{"compound": "O vacancy near the interface of amorphous HfO2 on one-layer MoS2", "system": "d = 4.3 Å from interface 2 into a-HfO2, local coordination 4 × Hf", "method": "HSE06+D3(BJ)", "remark": "one site in one model; shallow levels aren't counted; includes a wider rearrangement of the stack; a lower structure may be missing", "most stable charge state from VBM to CBM of ML MoS2 [e]": 2}
{"compound": "S substituting for O near the interface of amorphous SiO2 on single-layer MoS2", "system": "d = 3.2 Å from interface 2 into a-SiO2, local coordination 2 × Si", "method": "HISS", "remark": "one site in one model; shallow levels aren't counted", "most stable charge state from VBM to CBM of ML MoS2 [e]": 0.00}